Simulation summary

crystal  symmetry  system  functional  remark  result
PdIn  P6/mmm  -  PBEsol+DMFT  -  largest lasting moment of a d shell in the paramagnet 0.020 μB; largest instantaneous moment of a d shell 0.697 μB; mass enhancement of the quasiparticles 1.018
Ti4SnN2O  P-6m2  -  PET-OMat-S (machine-learned potential)  -  bulk modulus 178 GPa
Y2AlInI8  P-1  -  SCAN  doubtful: it includes the strain energy of another functional's geometry  energy of formation -1.28 eV per atom
Ca2MgPd2  Immm  +2.4% biaxial strain in the (001) plane  HSEsol  -  computed band gap 0.00 eV